First-principles data

## orthorhombic CaB₄S₇ (Pmn2₁), point defect Si_B, site 4b at 0.12 0.67 0.37
DD-RSH-CAM results
transition level (+1/−1) above E_v: 2.91 eV
transition level (+1/−1) below E_c: 1.27 eV

## beta-PbO (Pbcm), La on Pb's site
r²SCAN+rVV10 with HSE06 band edges results
donor level (+1/0) above E_v: 2.95 eV
donor level (+1/0) below E_c: 0.00 eV

## Si, Au_Si–Oᵢ complex
HSE06 hybrid DFT results
donor level (+1/0) above E_v: 0.28 eV
donor level (+1/0) below E_c: 0.86 eV
acceptor level (0/−1) above E_v: 0.71 eV
acceptor level (0/−1) below E_c: 0.44 eV

## alpha-quartz SiO₂ (P3₂21), Va_Si–Liᵢ complex
PBE0 results
remark: the host may rearrange around v_Si–Li_i(-1)
double acceptor level (−1/−2) above E_v: 4.57 eV

## tetragonal AgZn₂AlSe₄ (I4̄2m), point defect Va_Zn
r²SCAN with HSE06 band edges results
remark: further charges may be stable
transition level (+2/0) above E_v: 0.07 eV
transition level (+2/0) below E_c: 2.14 eV
double acceptor level (−1/−2) above E_v: 1.06 eV
double acceptor level (−1/−2) below E_c: 1.15 eV

## Y6WO12 (R-3), C on O's site, site 18f at 0.04 0.18 0.89
r²SCAN with HSE06 band edges results
remark: further charges may be stable
transition level (+4/−2) above E_v: 2.75 eV
transition level (+4/−2) below E_c: 1.79 eV

## monoclinic BiInS₃ (P2₁/m), point defect S_Bi
HSE06 hybrid DFT results
remark: further charges may be stable
transition level (+1/−1) above E_v: 0.86 eV
transition level (+1/−1) below E_c: 1.11 eV

## AgVO3·H2O (Pnma), O vacancy, site 4c at 0.45 0.25 0.84
r²SCAN+rVV10 with HSE06 band edges results
double acceptor level (−1/−2) above E_v: 3.06 eV
double acceptor level (−1/−2) below E_c: 0.27 eV

## HfO2 (Pca21), Al on Hf's site next to F on O's site
r2SCAN meta-GGA results
donor level (+1/0) above E_v: 0.01 eV
transition level (0/−2) above E_v: 4.74 eV

## monoclinic C₁₅H₁₂Br₂N₂O₃ (Cc), point defect Va_Br
DD-RSH-CAM results
acceptor level (0/−1) above E_v: 3.69 eV
acceptor level (0/−1) below E_c: 0.86 eV

## rhombohedral NaBa₃TaO₆ (R3̄c), point defect Ta_Na
r²SCAN with HSE06 band edges results
remark: further charges may be stable
transition level (+4/+3) above E_v: 3.21 eV
transition level (+4/+3) below E_c: 1.71 eV
triple donor level (+3/+2) above E_v: 3.52 eV
triple donor level (+3/+2) below E_c: 1.40 eV
double donor level (+2/+1) above E_v: 3.76 eV
double donor level (+2/+1) below E_c: 1.16 eV

## tetragonal Zr₂Pt₂GaSb (I4̄2d), point defect Va_Sb
r²SCAN with HSE06 band edges results
remark: further charges may be stable
acceptor level (0/−1) above E_v: 0.81 eV
acceptor level (0/−1) below E_c: 0.59 eV
double acceptor level (−1/−2) above E_v: 1.01 eV
double acceptor level (−1/−2) below E_c: 0.39 eV
triple acceptor level (−2/−3) above E_v: 1.26 eV
triple acceptor level (−2/−3) below E_c: 0.14 eV

## monoclinic Sr₂GaSiP (P2₁/m), point defect O_P
r²SCAN+rVV10 with HSE06 band edges results
remark: further charges may be stable
donor level (+1/0) above E_v: 0.43 eV
donor level (+1/0) below E_c: 0.01 eV

## In2Te2Se (Cc), interstitial H
DD-RSH-CAM results
transition level (+1/−1) above E_v: 1.61 eV
transition level (+1/−1) below E_c: 0.33 eV

## In2Ge2O7 (Fd-3m), F on O's site, site 48f at 0.42 0.12 0.12
r²SCAN with HSE06 band edges results
remark: further charges may be stable
donor level (+1/0) above E_v: 3.08 eV
donor level (+1/0) below E_c: 0.01 eV

## monoclinic NaZnPO₄ (P2₁/c), point defect Pm_Na
r²SCAN with HSE06 band edges results
remark: further charges may be stable; 4f levels left out
transition level (+2/0) above E_v: 4.45 eV
transition level (+2/0) below E_c: 1.42 eV

## BaNbSbO6 (P-31c), Nb vacancy
HSE06 hybrid DFT results
acceptor level (0/−1) above E_v: 2.41 eV
acceptor level (0/−1) below E_c: 1.80 eV
transition level (−1/−3) above E_v: 3.18 eV
transition level (−1/−3) below E_c: 1.03 eV
transition level (−3/−5) above E_v: 4.00 eV
transition level (−3/−5) below E_c: 0.20 eV

## tetragonal NbO(AsO₄) (P4/n), point defect Asᵢ
HSE06 hybrid DFT results
transition level (+5/+3) above E_v: 2.46 eV
transition level (+5/+3) below E_c: 2.38 eV
transition level (+3/+1) above E_v: 3.57 eV
transition level (+3/+1) below E_c: 1.26 eV

## K2TeO3 (P-3), interstitial O
r²SCAN with HSE06 band edges results
remark: further charges may be stable
double acceptor level (−1/−2) above E_v: 3.67 eV
double acceptor level (−1/−2) below E_c: 1.09 eV

## orthorhombic Cu₂CdSiTe₂Se₂ (Fmm2), point defect F_Te
r²SCAN+rVV10 with HSE06 band edges results
transition level (+1/−1) above E_v: 0.94 eV
transition level (+1/−1) below E_c: 0.25 eV

## orthorhombic SrMgF₄ (Cmc2₁), point defect Va_F, site 4a at 0 0.47 0.39
HSE06 hybrid DFT results
donor level (+1/0) above E_v: 7.74 eV
donor level (+1/0) below E_c: 1.38 eV
acceptor level (0/−1) above E_v: 7.89 eV
acceptor level (0/−1) below E_c: 1.24 eV

## triclinic Hf₇ZrO₁₆ (P1), point defect Nb_Zr
HSE06 hybrid DFT results
donor level (+1/0) above E_v: 3.57 eV
donor level (+1/0) below E_c: 2.33 eV
acceptor level (0/−1) above E_v: 4.19 eV
acceptor level (0/−1) below E_c: 1.71 eV

## Sr2PO3N (Pnma), Cl on O's site, site 8d at 0.23 0.53 0.33
r²SCAN with HSE06 band edges results
remark: further charges may be stable
transition level (+1/−1) above E_v: 3.26 eV
transition level (+1/−1) below E_c: 1.99 eV

## monoclinic Sr₄O(SeO₃)Se₂ (Pm), point defect Va_O, site 1a at 0.88 0 0.59
r²SCAN with HSE06 band edges results
remark: further charges may be stable
donor level (+1/0) above E_v: 0.48 eV
donor level (+1/0) below E_c: 2.87 eV
transition level (0/−2) above E_v: 2.02 eV
transition level (0/−2) below E_c: 1.33 eV
transition level (−2/−4) above E_v: 2.16 eV
transition level (−2/−4) below E_c: 1.19 eV